DFT results

Formula; System; Functional; B solute charge from Bader analysis [e]
B sitting interstitially at the (211) twin boundary in MoSi2 (C11b structure); energetically preferred site, 0.85 nm² of boundary area per solute atom; r2SCAN; -2.32